At the hybrid DFT (HSE06) level, Sc$_{3}$Y$_{5}$As$_{2}$P$_{6}$ (R$\bar{3}$m) shows an enthalpy of mixing ΔH$_{mix}$ from the R$\bar{3}$m end members Y$_{5}$Sc$_{3}$As$_{8}$ and Y$_{5}$Sc$_{3}$P$_{8}$ of 3.035 meV/atom.

According to WC, the (001) surface of NbVO$_{4}$ (I4$_{1}$/a) (10.1 Å thick film) (remark: doubtful: it includes the strain energy of another functional's geometry) has a surface energy of 0.4 J/m^2.